According to DFT (r2SCAN), Tl2HfCl2Br4 in No. 12 has a ⟨d⟩ from the Tl site to its 5 NNs of 3.431 Å.